formula, case, functional, remark, ¹⁷O quadrupole coupling constant [MHz], atomic spin population (Voronoi partitioning) [electrons]
rutile (titanium dioxide), "titanium-site magnesium (Mg_Ti), charge -1, spin 1/2, about Cs symmetry, nucleus: O with 3 Ti at 1.93 to 2.01 Å, 2.76 Å from the atom with the most spin, mean of 2 alike", r²SCAN on HSE06 geometries, this charge is never the stable one, 1.42, 0.024